Simulation summary

Compound	Case	Theory	Remark	C_Q (e²qQ/h) of ¹⁷O [MHz]
amorphous InGaZnO4 (cooled at 270 K/ps)	O atom (bonded to 1 In, 1 Ga and 1 Zn; to 2 In, 1 Ga and 1 Zn without the defect; 3.10 Å from the defect) at an O vacancy (charge +2; the missing O was bonded to 1 In, 1 Ga and 1 Zn; nearest metals Zn at 2.1 Å, In at 2.5 Å, Ga at 3.0 Å, Ga at 3.1 Å and Ga at 3.5 Å)	LAK on r2SCAN geometries	such values missed their lab check; a learned potential made the glass	5.52